{"formula": "orthorhombic Mn3Co2RhAs3", "sg": "Amm2, orthorhombic", "xc": "DFT-r2SCAN", "bulk modulus K [GPa]": 116}
{"formula": "hexagonal Rh6ZnP4", "sg": "P-6m2, hexagonal", "xc": "DFT-r2SCAN", "bulk modulus K [GPa]": 221}
{"formula": "Sr2HfZrAs4", "sg": "P2/m", "xc": "DFT-r2SCAN", "bulk modulus K [GPa]": 74}
{"formula": "hexagonal TiVC2", "sg": "P6_3/mmc, hexagonal", "xc": "DFT-r2SCAN", "bulk modulus K [GPa]": 281}
{"formula": "monoclinic Na4Fe2O5", "sg": "P2_1/c, monoclinic", "xc": "r2SCAN+U", "bulk modulus K [GPa]": 65}
{"formula": "tetragonal YFeGa5", "sg": "P4/mmm, tetragonal", "xc": "DFT-r2SCAN", "bulk modulus K [GPa]": 84}
{"formula": "hexagonal ScNi3Al2", "sg": "P6/mmm, hexagonal", "xc": "DFT-r2SCAN", "bulk modulus K [GPa]": 145}
{"formula": "trigonal Au2SbTe2", "sg": "P-3m1, trigonal", "xc": "r2SCAN+rVV10", "bulk modulus K [GPa]": 37}
{"formula": "Sr2P2Se6", "sg": "P21/c", "xc": "r2SCAN+rVV10", "bulk modulus K [GPa]": 33}
{"formula": "tetragonal MoRh4Zn3", "sg": "P4/mmm, tetragonal", "xc": "DFT-r2SCAN", "bulk modulus K [GPa]": 217}
{"formula": "Ba2PdPt2", "sg": "Immm", "xc": "DFT-r2SCAN", "bulk modulus K [GPa]": 74}
{"formula": "Sr4CuAu3", "sg": "Pmm2", "xc": "DFT-r2SCAN", "bulk modulus K [GPa]": 39}